crystal, symmetry, theory, result
Sc3Hf3Hg2PbB8N, P3m1, r2SCAN, density 9.68 g cm⁻³; energy of cohesion 5.87 eV/atom; N(E_F) 0.21 per eV per atom
Be4Te5Zn, "I-4, tetragonal", r2SCAN, density 5.17 g cm⁻³; energy of cohesion 3.28 eV/atom